Crystal & Symmetry & Case & Functional & Remark & Result \\
\hline
Al₇GaN₈ & Cm, no. 8 & interstitial C, chemically ordered alloy & r2SCAN & - & Bader charge of the C atom (defect charge +4) 1.13 e; Bader charge of the C atom (defect charge +2) 0.59 e; Bader charge of the C atom (defect charge +1) 0.03 e; Bader charge of the C atom (defect charge -1) -0.91 e; Bader charge of the C atom (defect charge -2) -1.73 e \\
gas-phase dissociation HfPh(OMe)3⁺ (rearranged) → HfPh(OMe)2⁺ (rearranged) + OCH3 & - & - & ωB97M-V//ωB97X-D3(BJ) & not checked against measurements & dissociation energy at 0 K 3.10 eV \\